First-principles data

Q: What does G₀W₀@r²SCAN give for Mg3HgTe4 in P-43m (start: r²SCAN)?
A: The minimum over k of Ec(k) − Ev(k) in r2SCAN-based G0W0 is 2.56 eV and the minimum direct gap minus fundamental gap from G0W0 on top of r2SCAN is 0.00 eV.

Q: What does G₀W₀@r²SCAN give for RaGeSi5N8 in Cm (start: r²SCAN)?
A: The minimum over k of Ec(k) − Ev(k) in r2SCAN-based G0W0 is 5.57 eV and the minimum direct gap minus fundamental gap from G0W0 on top of r2SCAN is 0.23 eV.

Q: What does G₀W₀@r²SCAN give for thortveitite-type cadmium pyrovanadate?
A: The minimum over k of Ec(k) − Ev(k) in r2SCAN-based G0W0 is 4.61 eV and the minimum direct gap minus fundamental gap from G0W0 on top of r2SCAN is 0.26 eV.

Q: What does G₀W₀@r²SCAN give for PdY2BaO5 in P4/mbm?
A: The minimum over k of Ec(k) − Ev(k) in r2SCAN-based G0W0 is 4.26 eV and the minimum direct gap minus fundamental gap from G0W0 on top of r2SCAN is 0.14 eV.